Calculated properties

Formula  Space group  Method  ΔHf [eV atom⁻¹]
BaSnRuO5  R3m  DFT-r2SCAN  -1.93
Ta2VBi  Cm  r2SCAN+rVV10  0.02